{"formula": "regular In–O bond, near-interface, Al2O3 on In0.5Ga0.5As(001) with cation termination", "case": "0.5 Å into the amorphous Al2O3 from interface 1, the upper cation-terminated (001) face of In0.5Ga0.5As against Al2O3, total charge 0, reaction: among the atoms of In-O + HF, a step that breaks In-O and F-H and forms O-H", "xc": "RPBE", "remark": "one path at one site in one model; a more direct path may be much lower; not checked against measurements", "apparent reaction barrier measured from the isolated neutral site and gaseous HF [eV]": 1.19}
{"formula": "Al(iPr-amd)(C2H5)2 adsorbed on Al/Cu-terminated θ-CuAl2(101)", "case": "iPr-amd: N,N'-diisopropylacetamidinate", "xc": "detailed balance with unit sticking on optB88-vdW//rev-vdW-DF2", "remark": "the same calculation in rev-vdW-DF2 missed its lab check on binding energies", "log10 of the rate constant for desorption in s⁻¹ at 200 °C": 8.1, "log10 of the rate constant for desorption in s⁻¹ at 300 °C": 10.3, "log10 of the rate constant for desorption in s⁻¹ at 400 °C": 11.7}
{"formula": "InP", "case": "complex formed by a C dopant on a P site and a C dopant on a P site, charge +2, atom: In with 1 C at 2.32 Å, 2 P at 2.62 Å and 1 In at 3.05 Å, 1.9 Å from the defect", "xc": "DFT (r2SCAN)", "remark": "leaves out electrons in basins with no nucleus", "net Bader charge on In in the ground state [e]": 0.59, "Δq_Bader(In) relative to the pristine bulk [e]": -0.23}
{"formula": "reaction Rh(EtCp)(cod)* → Rh(cyclo[C(CHCH3)CHCHCHCH])(cod)* + H* on Rh(111) precovered with 5.7 CO per nm²", "case": "1.57 nm² cell, cod: 1,5-cyclooctadiene", "xc": "harmonic transition-state theory on optB88-vdW//rev-vdW-DF2", "remark": "the same calculation in rev-vdW-DF2 missed its lab check on clean surfaces' barriers; any barrier to entering the layer is left out; may be too fast, as any rise to the separated fragments isn't counted", "log10 of the unblocked reaction probability per gas-surface encounter at 300 °C (no blocking by the layer)": 0.0}
{"formula": "β-Ga2O3", "sg": "C2/m", "case": "C on O's site next to Fe on Ga's site, charge +3, spin 2, on the Ga site with 6 O at a mean 2.00 Å and the O site with 3 Ga at a mean 1.87 Å, about Cs symmetry, nucleus: Ga with 3 O at 1.82 to 1.91 Å, 2.64 Å from the atom with the most spin, mean of 2 alike", "xc": "DD-PBE0 on HSE06 geometries", "⁶⁹Ga quadrupolar coupling constant C_Q [MHz]": -24.1, "atomic spin population (Voronoi partitioning) [electrons]": 0.008}
{"formula": "H/Si(110) surface, H-covered everywhere but the reaction site", "case": "reaction SiH3Cl(g) → SiH3* + Cl* (dissociative adsorption) at two top atoms that face each other across a trough (bare Si and bare Si), 1.25 nm² cell", "xc": "transition-state theory on HSE06-D3(BJ)//r2SCAN+rVV10", "remark": "r2SCAN+rVV10 missed its lab check on barriers", "log₁₀ of the first-order rate constant for reaction from the adsorbed state, in s⁻¹, at 800 °C": 10.0, "log₁₀ of the first-order rate constant for reaction from the adsorbed state, in s⁻¹, at 1000 °C": 10.3}
{"formula": "dissociation of adsorbed Zn(C2H5)(dmap) into adsorbed Zn(C2H5) and adsorbed dmap on Ni(111)", "case": "dmap: 1-dimethylamino-2-propoxide", "xc": "RPBE//rev-vdW-DF2", "remark": "this method puts whole depositions too far uphill", "reaction energy at infinite separation of the adsorbed species [eV]": -0.37}
{"formula": "wurtzite BeO", "case": "As in an interstitial position, charge +3", "xc": "r2SCAN + T-matrix", "remark": "not checked against measurements; the defect's scattering is probably a little low; a charged defect's resonance can depend on the cell's size", "lowest frequency of resonant phonon scattering, identified from phase shifts, sharp or broad [THz]": 4.4}
{"formula": "β-Si3N4(0001) with surface densities of 6.0 nm⁻² for NH2 and 6.0 nm⁻² for NH", "case": "band of the twist of CH2 bonded to C and Ru (mixed with the rock of CH2 bonded to C and Ru; the lower in wavenumber of 2 such; one mode per cell) at the reacting site after the step Ru(dmbd)(CO)3 → Ru(dmbd)(CO)2* + CO (dmbd = 2,3-dimethylbutadiene), 1.5 nm² cell", "xc": "rev-vdW-DF2", "remark": "such values missed their lab check in r2SCAN+rVV10; the product may have lower forms", "harmonic frequency [cm⁻¹]": 754}
{"formula": "near-interface V_N in a SiO2/Si3N4 stack", "case": "1.8 Å into the amorphous Si3N4 from interface 1", "xc": "hybrid DFT (HSE06)", "remark": "one site in one model; shallow levels aren't counted; the defect moves or rebonds away from this site", "stable charge state at the a-Si3N4 VBM [e]": 1, "charge state of lowest formation energy at the conduction band minimum of amorphous Si3N4 [e]": -1}
{"formula": "PtAl2", "sg": "#225", "case": "Cl in an interstitial position, most stable site, Cl takes a site of Pt and pushes that atom out, Cl next to 8 Al, host Pt displaced off the lattice sites", "xc": "DFT (r2SCAN)", "QTAIM atomic charge q(Cl) [e]": -1.09, "QTAIM atomic basin volume of Cl [Å3]": 24.7}
{"formula": "α-cristobalite SiO2(101) surface with 4.9 single silanol groups per nm²", "case": "band of the Si-O stretch of OH bonded to Si (mixed with the bend of OH bonded to Si; motion of the slab's own bonds; 8 modes per cell) at the reacting site before the step In-O-H* + HfCl4 → In-O-HfCl3* + HCl (earlier: InMe3 binds at O-H and loses Me as CH4, then H2O replaces the grafted group's Me with OH, releasing CH4 (twice)), 1.6 nm² cell", "xc": "rev-vdW-DF2", "remark": "not checked against measurements", "out-of-plane IR intensity per cell [km/mol]": 400}
{"formula": "GaP", "case": "complex formed by a Si dopant on a Ga site and a Ga vacancy defect, charge -1, spin 1/2, about C1 symmetry", "xc": "DD-PBE0 on HSE06 geometries", "total spin population on the Ga atoms [electrons]": 0.10, "total spin population on the P atoms [electrons]": 0.90, "total spin population on the Si atoms [electrons]": 0.00}
{"formula": "aqueous-phase [NiF4(H2O)2]−", "case": "octahedral, doublet", "xc": "B3LYP-D4/C-PCM with 12 explicit outer waters", "average bond distance r(Ni–F) [Å]": 1.841, "average Ni–OH₂ bond length [Å]": 2.103, "number of solute–outer water hydrogen bonds with the solute as donor": 4, "number of hydrogen bonds accepted from outer-sphere water molecules": 8}
{"formula": "the gas-phase protolysis Ti(N(CH3)2)3Cp + HCOOH → Ti(N(CH3)2)2(HCOO)Cp + HN(CH3)2", "xc": "ωB97X-D3(BJ)", "singlet TS entropy with respect to the isolated reactants (step 2 of 2, 298 K, 1 bar) [J/(mol K)]": -209.3, "change in zero-point energy from the free reactants to the transition state of step 2 of 2 on the singlet surface [kJ/mol]": 13.8}
{"formula": "non-crystalline In-Zn oxide of metal composition In:Zn = 2:1", "case": "In atom (neighbours O at 2.08, 2.08, 2.16 and 2.29 Å; H at 1.81 Å; nearest metal In at 2.99 Å; 1.81 Å from the defect) at an O vacancy with one H 2.7 Å away (charge 0; as H on metal; the missing O was bonded to 3 In; the metals nearest to the vacant site are In at 1.7 Å, Zn at 2.4 Å, In at 2.5 Å, Zn at 2.5 Å and Zn at 3.2 Å)", "xc": "HSE06 on r2SCAN geometries", "remark": "not checked against measurements; a learned potential made the glass; the structure isn't a minimum in HSE06; it may ionize in a larger cell; this method's Ga and In couplings were 30 to 70% too small in two measured radicals; the isotropic part lacks core polarization; this form is never the stable one in HSE06", "isotropic ¹¹⁵In HFCC [MHz]": -133, "¹¹⁵In hyperfine coupling tensor principal component (smallest in magnitude) [MHz]": -113, "A_mid(¹¹⁵In) (hyperfine principal value of intermediate magnitude) [MHz]": -141, "principal hyperfine parameter A_ii of ¹¹⁵In (largest in magnitude) [MHz]": -147}
{"formula": "the aqueous oxidation of the Ge-Ge bond of Ge(OH)F2-GeH3 (a cluster model of germanium) by peracetic acid", "case": "3 further explicit waters, etchant at 1 mol/L, multistep oxidation", "xc": "ωB97M-V/SMD//B3LYP-D4", "remark": "this method missed its lab check", "E_elec(RC) rel. to isolated reactants [kJ/mol]": -35.7, "electronic energy of the first intermediate relative to the separated reactants (with the bond broken and nothing in its place) [kJ/mol]": -26.2, "electronic energy of TS2 (H transfer) relative to the separated reactants [kJ/mol]": -21.6, "electronic energy of the second intermediate relative to the separated reactants (with the bond broken and nothing in its place) [kJ/mol]": -27.1, "electronic energy of the third transition state relative to the separated reactants (Ge-O forms, O-O breaks and 2 H transfers) [kJ/mol]": 38.3, "electronic energy of the post-reaction complex with respect to the separated reactants [kJ/mol]": -412.8}
{"formula": "[Ca(C2O4)(H2O)6](aq) + H2O ⇌ [Ca(C2O4)(OH)(H2O)6]⁻(aq) + H⁺(aq)", "case": "ligand, in any protonation state: oxalate", "xc": "PBE0-D3(BJ)/SMD//B3LYP-D4 with no outer waters and a literature proton hydration energy", "remark": "the same calculation in ωB97M-V/SMD missed its lab check; the method's mean absolute error on like measurements is 4.1 log units", "acid dissociation exponent at 25 °C": 20.4}
{"formula": "Si_3≡C• defect near the interface of SiO2 on the polar faces of 4H-SiC", "case": "0.8 Å into the 4H-SiC from interface 2, the C face, (000-1), of 4H-SiC against SiO2, total charge 0, reaction: C• + H2 → C-H + H", "xc": "LC-ωPBE", "remark": "one path at one site in one model; the same calculation in HSE06 missed its lab check", "reaction energy referenced to isolated reactants, with the products fully separated [eV]": 0.09}
{"formula": "N replacing O, plus added F, near the interface of an amorphous SiO2 layer on amorphous InGaZnO4", "case": "1.3 Å into the amorphous InGaZnO4 from interface 1", "xc": "hybrid DFT (HSE06)", "remark": "one site in one model; its depth differs with its charge; this method missed its lab check", "isotropic HFCC (14N) of the atom with the largest spin population, charge state +3 [MHz]": 16.8}
{"formula": "polar orthorhombic (Pca21) HfO2 with N on 3.12% of the anion sites and compensating vacancies on 1.56% of the O sites", "case": "(111) film at +2% biaxial strain, Hf32O61N2 cell, uniform polarization reversal through the tetragonal structure", "xc": "r2SCAN+rVV10", "remark": "the tetragonal structure is distorted", "transition-state cell volume normalized per cation site [Å3]": 33.92, "calculated band gap E_g (at the transition state) [eV]": 4.10}
{"formula": "clean (110) surface of tungsten", "case": "band of the umbrella of CH3 bonded to N (mixed with the antisymmetric deformation of CH3 bonded to Si and W; 2 modes per cell) at the reacting site after the step SiMe3(NMe2) → SiMe3* + NMe2*, 1.1 nm² cell", "xc": "rev-vdW-DF2", "remark": "such values missed their lab check in r2SCAN+rVV10; the product may have lower forms", "intensity-weighted band center in the harmonic approximation [cm⁻¹]": 1400}
{"formula": "Ta2N", "sg": "#164", "case": "free-standing wire, 0.65 nm across and running along [0001],, 12 atoms per repeat, as Ta8N4", "xc": "PBEsol + non-self-consistent spin-orbit coupling on rescaled r2SCAN geometries", "remark": "run without spin, though it may be magnetic", "N(E_F) [states/(eV atom)]": 1.03}
{"formula": "all-amorphous HfO2-on-In2O3 stack", "case": "In atom (bonded to 5 O at 2.11 to 2.34 Å; 2.8 Å from the defect's centre; 3.4 Å into the amorphous In2O3 from the interface) at an O vacancy with 2 N in place of 2 O beside it (charge +5; spin moment 1 μB; 0.7 Å into the amorphous In2O3 from the interface) in a stack", "xc": "HSE06 ΔSCF", "remark": "atoms' shifts narrowly missed their lab check; one small model of the interface; the mean of any spin-split line; includes a wider rearrangement of the stack; an unsure alignment; atoms move off their sites; the defect has rebonded away from its first site", "XPS binding-energy shift of In 3d from the same atom's defect-free value [eV]": 0.96}